First-principles data

Task: estimate the HSE06 result for hexagonal cesium vanadium trichloride.
Answer: computed minimum vertical gap between the valence and conduction bands 4.44 eV and theoretical density 3.34 g/cm³

Task: estimate the r2SCAN result for Eu2Sc2O5 (Ima2).
Answer: net spin moment 1.56 μ_B/atom

Task: estimate the optB86b-vdW result for TeSe5 (C2).
Answer: volume per atom 26.5 Å^3/atom

Task: estimate the r2SCAN result for divanadium hydride (I-42d).
Answer: net spin moment 0.00 μ_B/atom

Q: What does r2SCAN+U give for Ca2CrNbO6 (P21/c)?
A: The net spin moment is 0.00 μ_B/atom.

Q: What does PBE give for grattarolaite (Fe3O3(PO4)) (R3m)?
A: The theoretical density is 3.97 g/cm³ and the cohesive energy Ec is 5.21 eV/atom.
Experimentally, it has a density of 4.06 g/cm³ (single crystal, 298 K, X-ray diffraction).

Task: estimate the r2SCAN result for Na2CaCu3O6 (C2/m).
Answer: volume per atom 11.7 Å^3/atom

Q: What does r2SCAN give for GdAl2Si2 (P-3m1) (remark: the magnetic order is undecided)?
A: The maximum atomic magnetic moment μ_max is 7.10 μB, the Js is 0.83 T, the absolute spin polarisation at the Fermi level is 18 % and the energy by which FM order is favored over the best competing order is 1 meV per magnetic atom.

Task: estimate the r2SCAN result for VRe5B2 (Amm2).
Answer: elastic shear modulus 186 GPa and modulus of elasticity in tension 478 GPa

Task: estimate the PBE result for LaOs2B2C (I4/mmm).
Answer: net spin moment 0.00 μ_B/atom

Task: estimate the r2SCAN result for CeNiBN (P4/nmm).
Answer: volume per atom 12.1 Å^3/atom

Task: estimate the G₀W₀@r2SCAN result for KYSe2 (R-3m).
Answer: lowest direct r2SCAN+G0W0 bandgap 4.45 eV and lowest direct bandgap relative to the fundamental bandgap (one-shot GW from r2SCAN) 0.88 eV